When Na2Zn2SbAs (P-4m2, no. 115) is calculated with HSE06, the calculated band gap is 0.5 eV.
When Sc4CoPt3 (Pmm2) (on the lattice of Sc4CoNi3) is calculated with PBEsol, the mean distance to the nearest neighbour is 2.507 Å and the mean distance from the Pt site to its 9 nearest neighbours is 2.674 Å.
When Fe2MnNiGe8 (Immm, no. 71) is calculated with PBEsol, the volume is 17 Å³/atom.
We ran PBEsol on La2CdZnAs2O2 (P-4m2, no. 115) and found that its hole mass (harmonic mean over directions) is 0.307 m_e, its shear modulus (Hill average) is 37.37 GPa, its Young's modulus (Hill average) is 95.75 GPa, its elastic constant C11 is 164.4 GPa and its elastic constant C12 is 40.54 GPa.
When BaLa2Nb2O9 (I4/mmm) (+0.5% uniaxial strain along [100]) is calculated with PET-MAD-S 1.6+D3(BJ) (machine-learned potential), the energy relative to the unstrained cell is 0.246 meV/atom and the uniaxial stress, positive in tension is 1.149 GPa.
We ran MACE-MPA-0 (machine-learned potential) on Ga3In4As4Sb3 (R3m, no. 160) and found that its bulk modulus is 48 GPa.
We ran r2SCAN on ZrTi3Co2Ni2Ge4 (Pm, no. 6) (under 6 GPa) and found that its volume is 14 Å³/atom.
When RhBiSe (P213, no. 198) (under 3 GPa) is calculated with PBEsol, the calculated smallest direct gap is 0.674 eV.